First-principles data

With BEEF-vdW, we obtain for Cu3CS4 in I-42m, no. 121 a volume of 16.1 Å³ per atom.

With PBEsol, we obtain for Gd6CoTe2 in P-62m, no. 189 a volume of 25.8 Å³ per atom.

With r²SCAN, we obtain for V3Ru2 in P4/mmm (+2% biaxial strain in the (110) plane) a volume of 13.6 Å³ per atom.

With PBEsol, we obtain for Pb2FeAsO6 in Fm-3m, no. 225 (remark: not the ground state) a volume of 11.7 Å³ per atom.

Calculations on HfV8Mo2W in P3m1 with r²SCAN yield a volume of 14.6 Å³ per atom.

With PBEsol+U, we obtain for SbTl3 in Pm-3m a volume of 28.6 Å³ per atom.

With MACE-MPA-0 (machine-learned potential), we obtain for FePtCuNi2 in Pm (Pm order with 47% unlike pairs) a volume of 12.6 Å³ per atom.

With PBEsol, we obtain for Cs2KInCl4 in Cm, no. 8 a volume of 36.5 Å³ per atom.

With r²SCAN, we obtain for Cr4TlGa in P4/nmm, no. 129 (remark: doubtful: the cells may be in different spin or electronic states, so their differences needn't come from the stated change) a volume of 14.5 Å³ per atom.

With r²SCAN, we obtain for CaPdGa in P21/c, no. 14 (+2% biaxial strain in the (100) plane) a volume of 21.1 Å³ per atom.

Calculations on TiHf2NbO8 in C222, no. 21 with r²SCAN yield a volume of 13.3 Å³ per atom.

With EAM (force field), we obtain for delta-Pd2Al3 a volume of 17.7 Å³ per atom.

With PET-OMAD-S+D3(BJ) (machine-learned potential), we obtain for C6H5IN2 in P-1, no. 2 (at 4 GPa) a volume of 10.0 Å³ per atom.

With PBEsol, we obtain for ilmenite-type CuVO3 in R-3, no. 148 (+1.5% uniaxial strain along [0001]) a volume of 9.8 Å³ per atom.

Calculations on Ta3Cr5 in Cmmm, no. 65 (+1.5% uniaxial strain along [010]) with PBEsol yield a volume of 13.7 Å³ per atom.

Calculations on TaRuCu4 in F-43m, no. 216 with optB86b-vdW yield a volume of 12.7 Å³ per atom.